{"formula": "H/Si(111) at 1 ML on top Si sites with 7.8 H atoms per nm² swapped for F", "case": "one impact of a neutral 25 eV Ar atom, impinging normally, impact parameters 1.72 Å (F, 1.6 Å above the top) and 1.72 Å (Si, at the top), slab 0 K, depth below the host's uppermost atom, negative if above", "xc": "r²SCAN molecular dynamics", "remark": "one trajectory, not a mean", "E_kin of the slab at 39.3 fs [eV]": 5.83, "E_kin of the slab at 45.3 fs [eV]": 10.71, "E_kin of the slab at 109.6 fs [eV]": 5.88, "E_kin of the slab at 157.6 fs [eV]": 6.70, "E_kin of the slab at 205.6 fs [eV]": 6.91, "E_kin of the slab at 253.6 fs [eV]": 6.00}